First-principles data

[HSE06] iron cobalt germanide Fe2Co2Ge in R-3m, rhombohedral, (0001) surface plane, 4.1 Å film: net spin moment = 2.0 Bohr magnetons per atom
[PBEsol] ScNi2Zn in P4/mmm: formation energy from the elements = -0.4 eV atom⁻¹
[PBEsol] Sr-Mg-Pd compound SrMgPd in Pnma, orthorhombic: softest optical mode frequency at q = 0 (negative if unstable) = 62.90 cm⁻¹
[BEEF-vdW] V2Fe3Pt3 in Pmmm, neutral V-on-Fe antisite (site 1 of 3), 32-atom cell (remark: doubtful): electronic DOS in a window of about ±0.4 eV centered on the Fermi energy = 0.875 states/eV per atom, spin polarization ratio near the Fermi energy = -50.60 %, total magnetic moment per cell = 14.3 Bohr magnetons, maximum local spin moment = 2.588 Bohr magnetons
[SevenNet-0+D3(BJ) (machine-learned potential)] tetragonal BiOBr in P4/nmm, neutral Bi vacancy, 24-atom cell, from the pure elements: defect formation energy = 6.0 eV
[PBEsol] Mo-Pd-Au compound MoPd2Au2 in P-3m1, trigonal, neutral O interstitial defect (O(i)), 35-atom cell: electronic DOS in a window of about ±0.4 eV centered on the Fermi energy = 0.692 states/eV per atom
[r2SCAN] KAg3Cl5F in Amm2: electronic DOS in a window of about ±0.4 eV centered on the Fermi energy = 0.391 states/eV per atom
[r2SCAN] cesium nickel oxide Cs4NiO4 in C2/m, monoclinic: formation energy from the elements = -1.2 eV atom⁻¹
[PBEsol] CoCu3Al4 in P4/mmm, Zn substituting for Al (next to 6 Al and 8 Cu), 1 in 16: substitutional energy = 0.0 eV
[PBEsol] Ti-Ru-Rh-In compound TiRuRhIn in F-43m, cubic (remark: without LO-TO splitting): highest-frequency Γ mode without LO–TO splitting = 215 cm⁻¹
[HSE06] Nb-Cr-Mo compound NbCrMo4 in P2/m, monoclinic: electronic DOS in a window of about ±0.4 eV centered on the Fermi energy = 0.449 states/eV per atom
[HSEsol] rhombohedral NdOF, (11-20) surface plane, 3.9 Å film: net spin moment = 1.0 Bohr magnetons per atom
[HSE06] In2Cs2As2O in C2/m, monoclinic, (010) surface plane, 6.5 Å film: ionization energy = 4.2 eV
[HSE06] Zn8S5Te3 in P3m1, trigonal: cell parameter a = 4.031 Å, cell length c = 26.39 Å
[HSE06] BeAg2GeS4 in I-4, Se substituting for S, 3.12% Se: calculated largest energy gap near the Fermi level = 2.643 eV, calculated energy gap between occupied and unoccupied states = 2.643 eV
[HSE06] Hf3Co2NiSi3 in P3m1: electronic DOS in a window of about ±0.4 eV centered on the Fermi energy = 0.234 states/eV per atom
[PBEsol+DMFT] Ni-In-Al compound Ni3InAl2 in P4/mmm, tetragonal, (110) surface plane, 4.1 Å film: largest persistent d-electron local moment in the paramagnet = 0.097 Bohr magnetons, max. d-shell μ_inst = 0.956 Bohr magnetons, m*/m_band = 1.280
[PBEsol] MgCdSe2 in Cm, (010) surface, 8.5 Å film: specific surface energy = 0.4 J/m²
[PBEsol+DMFT] Ta-Fe-Au compound TaFe4Au in F-43m, cubic, Cd-on-Au substitution (CdAu), 1 in 4: largest persistent d-electron local moment in the paramagnet = 1.356 Bohr magnetons, max. d-shell μ_inst = 2.161 Bohr magnetons
[HSE06] InCdZnCuS4 in I-4, tetragonal: hole effective mass (harmonic mean over directions) = 0.573 m₀, formation energy referenced to the I-42m phases of CuCd2InS4 and CuZn2InS4 = 0.420 meV per atom
[PBEsol] ScPt2Si in Cmcm, (110) surface, 6.9 Å film: specific surface energy = 2.2 J/m²
[PBEsol] Rh-Al compound Rh5Al in Cmmm, orthorhombic: electronic DOS in a window of about ±0.2 eV centered on the Fermi energy = 1.132 states/eV per atom
[PBEsol] MnGe4Se5 in I4, (110) surface, 12.3 Å film: ionization energy = 4.3 eV
[MS-B86bl] Hf2NiSi2 in P4/mbm: electronic DOS in a window of about ±0.4 eV centered on the Fermi energy = 0.379 states/eV per atom
[r2SCAN] Ta-Nb compound TaNb9 in P4/mmm, tetragonal, (101) surface plane, 9.6 Å film: electronic DOS in a window of about ±0.2 eV centered on the Fermi energy = 1.062 states/eV per atom
[PBEsol] rubidium magnesium iodide Rb2MgI4 in I4/mmm, tetragonal: Hill-averaged shear modulus GH = 5.40 GPa, E_Hill = 14.35 GPa, C11 = 27.39 GPa, C12 = 5.34 GPa, C13 = 8.47 GPa, C33 = 27.12 GPa
[HISS] SnHg2SiAs4 in I-4, tetragonal (remark: doubtful: the gap is so narrow that the bands may be inverted): me* = 0.02 m₀
[MACE-MPA-0 (machine-learned potential)] W-Ru compound WRu5 in P-62m, hexagonal: formation energy from the elements = 0.0 eV atom⁻¹
[r2SCAN+SOC] CaSb in P-62m, neutral Ca interstitial, 36-atom cell, Sb-rich (remark: doubtful: it includes the strain energy of another functional's geometry): defect formation energy = 1.3 eV
[r2SCAN] Mo-Ru-Ni compound Mo2Ru3Ni in P-6m2, hexagonal, (11-20) surface plane, 6.8 Å film: electronic DOS in a window of about ±0.2 eV centered on the Fermi energy = 0.912 states/eV per atom, spin polarization ratio near the Fermi energy = -8.01 %, maximum local spin moment = 0.721 Bohr magnetons
[rSCAN] Ta2WRu in Fm-3m, neutral W vacancy, 32-atom cell: electronic DOS in a window of about ±0.4 eV centered on the Fermi energy = 0.378 states/eV per atom
[r2SCAN] barium silver antimonide BaAg2Sb2 in P4/nmm, tetragonal: atomic volume = 27 Å^3/atom